| Crystal | Symmetry | Case | Functional | Result |
|---|---|---|---|---|
| WPbF6 | I4/m | - | DFT (LDA) | N(E) within ~0.2 eV of EF 1.873 states/eV per atom |
| Ir2Co3PtAl2 | Pmmm | +0.5% biaxial strain in the (001) plane | hybrid DFT (HSE06) | N(E) within ~0.2 eV of EF 0.253 states/eV per atom; spin polarization ratio near the Fermi energy -26.80 %; largest on-site spin moment 2.147 Bohr magnetons |
| Ni2V | I4/mmm | - | hybrid DFT (HSE06) | N(E) within ~0.2 eV of EF 0.369 states/eV per atom; Fermi velocity averaged over the Fermi surface 4.454 10⁵ m/s; G_VRH 78.56 GPa; Young's modulus E in the Hill approximation 211.9 GPa; C11 289.8 GPa; C12 247.3 GPa |
| Al4Co5Ti | P4/mmm | +3% strain along [110], no Poisson relaxation | DFT (PBEsol) | N(E) within ~0.2 eV of EF 0.517 states/eV per atom; spin polarization ratio near the Fermi energy 9.74 %; largest on-site spin moment 0.304 Bohr magnetons; strain energy per atom 10.22 meV atom⁻¹; uniaxial stress (tension positive) 9.742 GPa |